1. AgNbSeS2 [Cmc21]: SG4 (remark: doubtful: it includes the strain energy of another functional's geometry) excess enthalpy over a mechanical mixture of Cmcm AgNbSe<sub>3</sub> and Cmcm AgNbS<sub>3</sub> -3.068 meV atom⁻¹